Simulation summary

* α-cristobalite SiO2(101) with 4.9 Si-CH3 per nm², etch step (*O)3Si(CH3) + HF(g) + H2O(g) → (*O)3SiF + CH4(g) + H2O(g) (HF replacing CH3, with H2O as the proton's relay), 1.63 nm² cell: HSE06-D3(BJ)//r2SCAN+rVV10 calculated pre-reaction bandgap of the thin slab with surface states 7.36 eV, slab HOMO energy vs. vacuum before the reaction step -8.14 eV, lowest unoccupied orbital energy of the initial slab on the absolute vacuum scale -0.78 eV, calculated thin-slab band gap including surface states at the transition state 6.90 eV, calculated HOMO–LUMO gap of the thin slab after the step (including surface states, any gaseous product removed) 7.53 eV, highest occupied orbital energy ε_HOMO of the slab relative to E_vac (post-step, any volatile product removed) -8.31 eV